r2SCAN gives Ca₂N₂Cl (C2/c) a D(E) averaged from about 0.2 eV below to about 0.2 eV above EF of 0.315 states/eV per atom, a G_Hill of 31.40 GPa, a Young's modulus E in the Hill approximation of 79.42 GPa, an isotropic Poisson ratio (VRH) of 0.265, a longitudinal sound velocity vl (polycrystalline) of 5.896 km s⁻¹ and a polycrystalline transverse sound velocity of 3.335 km s⁻¹. Experiment gives ZrGe (Pnma) a band gap of 0 eV (metallic, no gap). HISS+SOC predicts that ZrGe (Fm-3m) has a calculated bandgap energy of 0.00 eV. PBEsol predicts that CuCaO₂ (P4/mmm) (+1.5% uniaxial strain along [110], other dimensions held) has a lowest q = 0 optical phonon frequency ν_opt (minus sign if imaginary) of 114.0 cm^-1. MACE-MPA-0 (machine-learned potential) predicts that SrTiPd2Al (I-4m2) (remark: without LO-TO splitting) has a highest Γ-point phonon frequency of 256 cm^-1. r2SCAN gives Bi₂Sb₄As₃Se₃ (P1̄) an incompressibility of 46 GPa. PBEsol gives Ge8SiC (Imm2) (-3.6% biaxial strain in the (001) plane, other dimensions held) (remark: without LO-TO splitting) a highest Γ-point phonon frequency of 522 cm^-1. PBEsol predicts that ZnIn2SiO6 (R-3) has a conduction-band effective mass of 0.23 m0. HSE06 gives ZrTi₄HfN₆ (P4/mmm) (remark: doubtful: it includes the strain energy of another functional's geometry) an E_f of -1.78 eV atom⁻¹.